DFT results

Ba7Bi2AsO2 [I4/mmm] was studied in r²SCAN+rVV10, where its partial DOS of Ba 5d states at EF per eV and Ba atom equals 0.59, its partial DOS of Bi 6s states at EF per eV and Bi atom equals 0.004, its partial DOS of Bi 6p states at EF per eV and Bi atom equals 0.070, its partial DOS of As 4s states at EF per eV and As atom equals 0.014, its partial DOS of As 4p states at EF per eV and As atom equals 0.067 and its partial DOS of O 2p states at EF per eV and O atom equals 0.009. YIrGa3 [P2_1/m] was studied in DFT (r2SCAN), where its partial DOS of Y 4d states at EF per eV and Y atom equals 0.59, its partial DOS of Ir 5d states at EF per eV and Ir atom equals 0.43, its partial DOS of Ga 4s states at EF per eV and Ga atom equals 0.044 and its partial DOS of Ga 4p states at EF per eV and Ga atom equals 0.24. SrRh2GeAs [I4mm] was studied in DFT (r2SCAN), where its partial DOS of Sr 4d states at EF per eV and Sr atom equals 0.37, its partial DOS of Rh 4d states at EF per eV and Rh atom equals 0.67, its partial DOS of Ge 4s states at EF per eV and Ge atom equals 0.034, its partial DOS of Ge 4p states at EF per eV and Ge atom equals 0.22, its partial DOS of As 4s states at EF per eV and As atom equals 0.021 and its partial DOS of As 4p states at EF per eV and As atom equals 0.41. Within r²SCAN+rVV10, K3PbPu3Se8 [R-3m] is found to have a partial DOS of Pb 6s states at EF per eV and Pb atom of 0.006, a partial DOS of Pb 6p states at EF per eV and Pb atom of 0.030, a partial DOS of Pu 6d states at EF per eV and Pu atom of 0.062, a partial DOS of Pu 5f states at EF per eV and Pu atom of 2.71 and a partial DOS of Se 4p states at EF per eV and Se atom of 0.049. Within DFT (r2SCAN), Ni2IrPt3 [Cmmm] is found to have a partial DOS of Ni 3d states at EF per eV and Ni atom of 1.20, a partial DOS of Ir 5d states at EF per eV and Ir atom of 1.63 and a partial DOS of Pt 5d states at EF per eV and Pt atom of 0.76. Within DFT (r2SCAN), Nb6Mo5Co [Immm] is found to have a partial DOS of Nb 4d states at EF per eV and Nb atom of 0.42, a partial DOS of Mo 4d states at EF per eV and Mo atom of 0.62 and a partial DOS of Co 3d states at EF per eV and Co atom of 0.59. BaPtBi [P-6m2] was studied in r²SCAN+rVV10, where its partial DOS of Ba 5d states at EF per eV and Ba atom equals 0.39, its partial DOS of Pt 5d states at EF per eV and Pt atom equals 0.51, its partial DOS of Bi 6s states at EF per eV and Bi atom equals 0.026 and its partial DOS of Bi 6p states at EF per eV and Bi atom equals 0.90. Within DFT (r2SCAN), Zr2ZnAs [Amm2] is found to have a partial DOS of Zr 4d states at EF per eV and Zr atom of 0.96, a partial DOS of Zn 3d states at EF per eV and Zn atom of 0.031, a partial DOS of As 4s states at EF per eV and As atom of 0.006 and a partial DOS of As 4p states at EF per eV and As atom of 0.049. Ca2RuIr3Si4 [P-4m2] was studied in DFT (r2SCAN), where its partial DOS of Ca 3d states at EF per eV and Ca atom equals 0.28, its partial DOS of Ru 4d states at EF per eV and Ru atom equals 0.46, its partial DOS of Ir 5d states at EF per eV and Ir atom equals 0.39 and its partial DOS of Si 3p states at EF per eV and Si atom equals 0.33. Within DFT (r2SCAN), MgFe6Al6 [Immm] is found to have a partial DOS of Fe 3d states at EF per eV and Fe atom of 0.44 and a partial DOS of Al 3p states at EF per eV and Al atom of 0.18. Y2PtZn3 [Pmm2] was studied in DFT (r2SCAN), where its partial DOS of Y 4d states at EF per eV and Y atom equals 0.90, its partial DOS of Pt 5d states at EF per eV and Pt atom equals 0.15 and its partial DOS of Zn 3d states at EF per eV and Zn atom equals 0.009. CaPt4Sb2 [P42/mnm] was studied in DFT (r2SCAN), where its partial DOS of Ca 3d states at EF per eV and Ca atom equals 0.31, its partial DOS of Pt 5d states at EF per eV and Pt atom equals 0.36, its partial DOS of Sb 5s states at EF per eV and Sb atom equals 0.037 and its partial DOS of Sb 5p states at EF per eV and Sb atom equals 0.44. Within DFT (r2SCAN), LaCu2ZnGa [I-4m2] is found to have a partial DOS of La 5d states at EF per eV and La atom of 1.38, a partial DOS of La 4f states at EF per eV and La atom of 0.12, a partial DOS of Cu 3d states at EF per eV and Cu atom of 0.13, a partial DOS of Zn 3d states at EF per eV and Zn atom of 0.015, a partial DOS of Ga 4s states at EF per eV and Ga atom of 0.043 and a partial DOS of Ga 4p states at EF per eV and Ga atom of 0.98. Cu5Ge2Se7 [C2] was studied in DFT (r2SCAN), where its partial DOS of Cu 3d states at EF per eV and Cu atom equals 0.41, its partial DOS of Ge 4s states at EF per eV and Ge atom equals 0.012, its partial DOS of Ge 4p states at EF per eV and Ge atom equals 0.039 and its partial DOS of Se 4p states at EF per eV and Se atom equals 0.38. Within DFT (r2SCAN), ScAg3Zn8 [P3m1] is found to have a partial DOS of Sc 3d states at EF per eV and Sc atom of 1.25, a partial DOS of Ag 4d states at EF per eV and Ag atom of 0.061 and a partial DOS of Zn 3d states at EF per eV and Zn atom of 0.009. Ba3Rh8B6 [Fmmm] was studied in DFT (r2SCAN), where its partial DOS of Ba 5d states at EF per eV and Ba atom equals 0.13, its partial DOS of Rh 4d states at EF per eV and Rh atom equals 0.27 and its partial DOS of B 2p states at EF per eV and B atom equals 0.25. Within DFT (r2SCAN), La8RuAu2C [P-1] is found to have a partial DOS of La 5d states at EF per eV and La atom of 0.87, a partial DOS of La 4f states at EF per eV and La atom of 0.079, a partial DOS of Ru 4d states at EF per eV and Ru atom of 0.21, a partial DOS of Au 5d states at EF per eV and Au atom of 0.082 and a partial DOS of C 2p states at EF per eV and C atom of 0.19. Within r²SCAN+U+rVV10, RbNa2MnI6 [P1] is found to have a partial DOS of Mn 3d states at EF per eV and Mn atom of 0.020 and a partial DOS of I 5p states at EF per eV and I atom of 0.082. Within DFT (r2SCAN), Y3Sn7 [Cmmm] is found to have a partial DOS of Y 4d states at EF per eV and Y atom of 0.36, a partial DOS of Sn 5s states at EF per eV and Sn atom of 0.049 and a partial DOS of Sn 5p states at EF per eV and Sn atom of 0.25. Sr2Au7Sb [P-4m2] was studied in DFT (r2SCAN), where its partial DOS of Sr 4d states at EF per eV and Sr atom equals 0.26, its partial DOS of Au 5d states at EF per eV and Au atom equals 0.070, its partial DOS of Sb 5s states at EF per eV and Sb atom equals 0.043 and its partial DOS of Sb 5p states at EF per eV and Sb atom equals 0.42. Within DFT (r2SCAN), ScHfAl [P6_3/mmc] is found to have a partial DOS of Sc 3d states at EF per eV and Sc atom of 1.09, a partial DOS of Hf 5d states at EF per eV and Hf atom of 1.12 and a partial DOS of Al 3p states at EF per eV and Al atom of 0.26. Ta4Pt2C [Fd-3m] was studied in DFT (r2SCAN), where its partial DOS of Ta 5d states at EF per eV and Ta atom equals 0.86, its partial DOS of Pt 5d states at EF per eV and Pt atom equals 0.35 and its partial DOS of C 2p states at EF per eV and C atom equals 0.060. TiNbS4 [C2/m] was studied in r²SCAN+rVV10, where its partial DOS of Ti 3d states at EF per eV and Ti atom equals 0.67, its partial DOS of Nb 4d states at EF per eV and Nb atom equals 0.96 and its partial DOS of S 3p states at EF per eV and S atom equals 0.15. Al23B50 [P-1] was studied in DFT (r2SCAN), where its partial DOS of Al 3p states at EF per eV and Al atom equals 0.046 and its partial DOS of B 2p states at EF per eV and B atom equals 0.075.